{"formula": "Ni", "sg": "Fm-3m", "case": "Zn substituting for Ni, 1 in 27", "xc": "GGA-PBEsol", "remark": "doubtful", "cell spin magnetic moment [μ_B]": 15.79}
{"formula": "cubic strontium titanium trioxide", "sg": "Pm-3m, cubic", "case": "substitutional Bi impurity at the Ti site, x_Bi = 12.5%", "xc": "GGA-PBE", "remark": "doubtful", "cell spin magnetic moment [μ_B]": 0.407, "maximum site-projected spin moment [μ_B]": 0.057}
{"formula": "zirconium pentatelluride", "sg": "Cmcm, orthorhombic", "case": "substitutional W impurity at the Zr site, 1 out of 6", "xc": "vdW-DF-cx", "remark": "doubtful: the moment doesn't fit the electron count, so bands are partly filled on this k-mesh", "cell spin magnetic moment [μ_B]": 0.829, "maximum site-projected spin moment [μ_B]": 0.652}
{"formula": "FeBi2LaO6", "sg": "R3, rhombohedral", "case": "neutral vacant Bi site (3-fold site), 30 atoms per supercell", "xc": "r²SCAN", "cell spin magnetic moment [μ_B]": 12, "maximum site-projected spin moment [μ_B]": 3.886}
{"formula": "spinel dimagnesium silicate", "case": "neutral antisite Mg on the Si sublattice, 56 atoms per supercell", "xc": "GGA-PBE", "cell spin magnetic moment [μ_B]": 2, "maximum site-projected spin moment [μ_B]": 0.221}
{"formula": "K4Br3Cl", "sg": "Im-3m, cubic", "case": "neutral vacant Br site, 32 atoms per supercell", "xc": "r²SCAN", "cell spin magnetic moment [μ_B]": 1, "maximum site-projected spin moment [μ_B]": 0.015}
{"formula": "InBi2SbS2Te4", "case": "substitutional Pb impurity at the Bi site (site 2 of 2) in a sheet, 1 out of 4", "xc": "r2SCAN+rVV10", "remark": "doubtful: the moment doesn't fit the electron count, so bands are partly filled on this k-mesh", "cell spin magnetic moment [μ_B]": 0.892, "maximum site-projected spin moment [μ_B]": 0.067}
{"formula": "Ga6P5As", "sg": "P3m1, trigonal", "case": "neutral vacant P site (site 2 of 5), 36 atoms per supercell", "xc": "GGA-PBEsol", "remark": "doubtful: the moment doesn't fit the electron count, so bands are partly filled on this k-mesh", "cell spin magnetic moment [μ_B]": 0.843, "maximum site-projected spin moment [μ_B]": 0.084}
{"formula": "alpha-quartz GeO2", "sg": "P3221", "case": "N substituting for O, 5.56% N", "xc": "GGA-PBE", "cell spin magnetic moment [μ_B]": 1, "maximum site-projected spin moment [μ_B]": 0.964}
{"formula": "SnHfS4", "sg": "P3m1, trigonal", "case": "substitutional Cl impurity at the S site (site 1 of 4), 1 out of 16", "xc": "LDA", "remark": "doubtful", "cell spin magnetic moment [μ_B]": 0.198, "maximum site-projected spin moment [μ_B]": 0.028}
{"formula": "C15 Co2Ta", "case": "substitutional Zn impurity at the Co site, 1 out of 16", "xc": "SCAN", "remark": "doubtful", "cell spin magnetic moment [μ_B]": 21.31}
{"formula": "AgLa3SiS7", "sg": "P63, hexagonal", "case": "substitutional P impurity at the S site (site 1 of 3), x_P = 3.57%", "xc": "GGA-PBEsol", "cell spin magnetic moment [μ_B]": 1, "maximum site-projected spin moment [μ_B]": 0.469}
{"formula": "NbTaY2O8", "sg": "C2, monoclinic", "case": "substitutional Hf impurity at the Y site (site 2 of 2), 1 out of 4", "xc": "GGA-PBE", "cell spin magnetic moment [μ_B]": 1, "maximum site-projected spin moment [μ_B]": 0.322}
{"formula": "BiSbS3", "case": "substitutional Si impurity at the Bi site in a sheet, 1 out of 4", "xc": "GGA-PBE", "remark": "doubtful: the moment doesn't fit the electron count, so bands are partly filled on this k-mesh", "cell spin magnetic moment [μ_B]": 0.555, "maximum site-projected spin moment [μ_B]": 0.047}
{"formula": "antifluorite dimagnesium germanide", "sg": "Fm-3m, cubic", "case": "neutral vacant Mg site, 24 atoms per supercell", "xc": "GGA-PBEsol", "remark": "doubtful", "cell spin magnetic moment [μ_B]": 0.149, "maximum site-projected spin moment [μ_B]": 0.011}
{"formula": "Ga2InN3", "sg": "P3m1, trigonal", "case": "substitutional Ge impurity at the Ga site (site 4 of 4), x_Ge = 25%", "xc": "GGA-PBEsol", "remark": "doubtful", "cell spin magnetic moment [μ_B]": 0.103, "maximum site-projected spin moment [μ_B]": 0.019}
{"formula": "GaInSe2", "sg": "P-6m2, hexagonal", "case": "substitutional Pb impurity at the In site, x_Pb = 12.5%", "xc": "r2SCAN+D3(BJ)", "remark": "doubtful: the moment doesn't fit the electron count, so bands are partly filled on this k-mesh", "cell spin magnetic moment [μ_B]": 0.556, "maximum site-projected spin moment [μ_B]": 0.102}
{"formula": "ZnMg3O4", "sg": "Pm-3m, cubic", "case": "substitutional N impurity at the O site (next to 4 Mg and 2 Zn), x_N = 3.12%", "xc": "LDA", "remark": "doubtful: the moment doesn't fit the electron count, so bands are partly filled on this k-mesh", "cell spin magnetic moment [μ_B]": 0.629, "maximum site-projected spin moment [μ_B]": 0.264}
{"formula": "AlGa2In2P5", "sg": "Cm, monoclinic", "case": "neutral vacant P site (next to 1 Al, 2 Ga and 1 In), 30 atoms per supercell", "xc": "GGA-PBEsol", "remark": "doubtful", "cell spin magnetic moment [μ_B]": 0.332, "maximum site-projected spin moment [μ_B]": 0.038}
{"formula": "Sn3SiO8", "sg": "Cmmm, orthorhombic", "case": "substitutional N impurity at the O site (next to 1 Si and 2 Sn), 1 out of 16", "xc": "GGA-PBEsol", "cell spin magnetic moment [μ_B]": 1, "maximum site-projected spin moment [μ_B]": 0.597}
{"formula": "tetradymite-type Sb2SeTe2", "sg": "R-3m", "case": "Ti substituting for Sb, 3.85% Ti", "xc": "LDA", "remark": "doubtful: the moment doesn't fit the electron count, so bands are partly filled on this k-mesh", "cell spin magnetic moment [μ_B]": 0.749, "maximum site-projected spin moment [μ_B]": 0.552}
{"formula": "Ga4SbAs3", "sg": "P-43m, cubic", "case": "neutral vacant Sb site, 32 atoms per supercell", "xc": "WC", "remark": "doubtful", "cell spin magnetic moment [μ_B]": 0.242, "maximum site-projected spin moment [μ_B]": 0.028}
{"formula": "Sn3Si5Ge8", "sg": "P1, triclinic", "case": "neutral vacant Sn site (site 2 of 3), 32 atoms per supercell", "xc": "LDA", "cell spin magnetic moment [μ_B]": 0.073, "maximum site-projected spin moment [μ_B]": 0.025}
{"formula": "Y2MgTe4", "sg": "P-6m2, hexagonal", "case": "neutral antisite Y on the Mg sublattice, 28 atoms per supercell", "xc": "GGA-PBEsol", "remark": "doubtful", "cell spin magnetic moment [μ_B]": 0.984}